{"formula": "CuEr2Ge6", "sg": "#38", "xc": "r²SCAN", "volume-specific absorption cross-section σ_abs/V of a small sphere in H₂O (400–700 nm) [μm²/μm³]": 12, "volume-specific absorption cross-section σ_abs/V of a small sphere in H₂O (700–1350 nm) [μm²/μm³]": 3.4}
{"formula": "LuB12H12", "sg": "#15", "xc": "r²SCAN", "H 1s electron count per atom (filled states)": 0.9, "centroid of the occupied H 1s PDOS (E_VBM = 0) [eV]": -7.04}
{"formula": "BeRb2GeBr6", "sg": "#146", "xc": "r2SCAN+rVV10", "CBM effective mass [m₀]": 0.49}
{"formula": "GaIn2Sr", "sg": "#38", "xc": "r²SCAN", "In 5s electron count per atom (filled states)": 1.2, "indium 5s band centre (filled states only, Fermi level at zero) [eV]": -5.66, "In 5p electron count per atom (filled states)": 2.2, "indium 5p band centre (filled states only, Fermi level at zero) [eV]": -2.94, "Ga 4s electron count per atom (filled states)": 1.3, "gallium 4s band centre (filled states only, Fermi level at zero) [eV]": -6.00}
{"formula": "Fe2Ni6Ge", "sg": "C2/m", "xc": "r²SCAN", "plasma energy [eV]": 4.70, "Fermi-surface rms average of v_F [×10⁵ m/s]": 3.75, "ρλ [×10⁻¹⁶ Ω m²]": 12.4, "lowest free-carrier plasma energy [eV]": 3.97, "ħω_p (max) [eV]": 5.09, "ρλ along the most favorable axis [×10⁻¹⁶ Ω m²]": 9.29}
{"formula": "AlCo4Ti", "sg": "#216", "xc": "r²SCAN", "electronic density of states at the Fermi level N(E_F) [per eV per atom]": 1.04}
{"formula": "K5Ce2(SO4)6·H2O", "sg": "Cc", "xc": "r2SCAN+U", "computed insulating-spin bandgap [eV]": 2.70}
{"formula": "TiWP3O12", "sg": "#161", "xc": "r2SCAN+U", "V_zz at the Ti nucleus [×10²¹ V/m²]": 0.71, "EFG asymmetry (Ti)": 0.00, "modulus of the titanium nuclear quadrupole coupling e²Qq/h [MHz]": 4.26, "highest-frequency Ti NQR line [MHz]": 0.914, "V_zz at the W nucleus [×10²¹ V/m²]": -31.5, "EFG asymmetry (W)": 0.00}
{"formula": "CaSnSb", "sg": "Cmcm", "xc": "r2SCAN+rVV10", "450 nm reflectance [%]": 66, "550 nm reflectance [%]": 66, "633 nm reflectance [%]": 67, "650 nm reflectance [%]": 68}
{"formula": "La2Pd4Sn3Sb", "sg": "P-4m2", "xc": "r²SCAN", "interband imaginary permittivity ε″ at 0.5 eV": 69, "interband imaginary permittivity ε″ at 0.75 eV": 37, "interband imaginary permittivity ε″ at 1 eV": 23, "interband imaginary permittivity ε″ at 1.25 eV": 18, "interband imaginary permittivity ε″ at 1.5 eV": 17, "interband imaginary permittivity ε″ at 2 eV": 14}
{"formula": "Ba2O2H2BrCl", "sg": "#156", "xc": "HSE06", "computed VBM–CBM gap [eV]": 5.9}
{"formula": "Ti2HfSi2", "sg": "#127", "xc": "r²SCAN", "450 nm reflectance [%]": 45, "550 nm reflectance [%]": 49, "633 nm reflectance [%]": 51, "650 nm reflectance [%]": 50}
{"formula": "Np2BaF11", "sg": "#46", "xc": "r2SCAN+U", "average QTAIM charge of Ba [e]": 1.79, "average QTAIM charge of Np [e]": 2.98, "average QTAIM charge of F [e]": -0.70}
{"formula": "Pd7In5", "sg": "C2/m", "xc": "r²SCAN", "450 nm reflectance [%]": 45, "550 nm reflectance [%]": 56, "633 nm reflectance [%]": 63, "650 nm reflectance [%]": 66}
{"formula": "PtRbGe2", "sg": "#63", "xc": "r²SCAN", "electronic density of states at the Fermi level N(E_F) [per eV per atom]": 0.37}
{"formula": "Ga2TeS2", "sg": "#9", "xc": "r²SCAN", "average volume per atom [Å^3/atom]": 25}